Simulation summary

LaY7O12 in I212121 (evaluated at temperature T = 600 K) was studied in r2SCAN, where its intragrain lattice thermal conductivity along a for a grain size of 100 nm equals 3.1 W/m·K, its single-grain lattice thermal conductivity κl (b axis, 100 nm grain) equals 2.9 W/m·K and its single-grain lattice thermal conductivity κl (c axis, 100 nm grain) equals 3.0 W/m·K.
Within r²SCAN+U, CrO(PO4) in Pnma (remark: without LO-TO splitting) is found to have an ω_max(Γ) of 1159 cm^-1.
Holes in Ga2SiS in I-42d was studied in HSE06 + spin-orbit coupling, where its maximum power factor per unit relaxation time (PF/τ) at 300 K equals 34 ×10¹⁰ W/(m K² s), its maximum power factor per unit relaxation time (PF/τ) at 600 K equals 71 ×10¹⁰ W/(m K² s) and its maximum power factor per unit relaxation time (PF/τ) at 900 K equals 100 ×10¹⁰ W/(m K² s).
Within r²SCAN and r²SCAN+rVV10, MgAl2Se2S2 in R-3m is found to have an optical dielectric constant of 4.86, an ε0 − ε∞ of 3.07, an optical index n of 2.21, a birefringence δ of 0.094, a reflectivity below the band gap of 0.141 and an αel of 21.1 Å³ per formula unit.
Within r2SCAN, InSbO4 in P21/c is found to have a largest phonon frequency in the Brillouin zone of 772 cm^-1, a ⟨ωph⟩ of 379 cm^-1, a ΘD from the first moment of the phonon DOS of 727 K, a largest phonon band gap of 38 cm^-1, a zero-point energy correction of 70.5 meV/atom and a gravimetric heat capacity at constant volume (298 K) of 0.370 J/g·K.
Within HSE06 + spin-orbit coupling, conduction electrons in chalcopyrite InGaAs2 is found to have a maximum power factor per unit relaxation time (PF/τ) at 300 K of 0.83 ×10¹⁰ W/(m K² s), a maximum power factor per unit relaxation time (PF/τ) at 600 K of 2.3 ×10¹⁰ W/(m K² s) and a maximum power factor per unit relaxation time (PF/τ) at 900 K of 5.3 ×10¹⁰ W/(m K² s).
Within r²SCAN+rVV10, MgCdTe2 in R3m is found to have a linear thermal expansion coefficient αa at 300 K of 5.1 ppm/K, a thermal expansion coefficient along the b axis at 300 K of 5.1 ppm/K and a lattice thermal expansion coefficient (1/c)(dc/dT) at 300 K of 4.4 ppm/K.
Holes in SrBiO2(NO3) in Cm was studied in r²SCAN + spin-orbit coupling, where its thermopower S with 1e+18 carriers/cm³ at 300 K equals 604 μV K⁻¹, its thermopower S with 1e+19 carriers/cm³ at 300 K equals 406 μV K⁻¹, its thermopower S with 1e+20 carriers/cm³ at 300 K equals 215 μV K⁻¹ and its thermopower S with 1e+21 carriers/cm³ at 300 K equals 69 μV K⁻¹.